r2SCAN+rVV10 predicts that the ligand transfer F* + CH3OH → OCH3* + HF, which hands OCH3 to a top Zn atom (originally bonded to 4 F and 1 O) on F-terminated wurtzite ZnO(101̄0) with 11.9 F/nm² (simulation cell with a 1.34 nm² cross-section parallel to the surface) (remark: the surface is metastable, as it has a lower form) has a length of the new O-Zn bond in the product of 1.94 Å.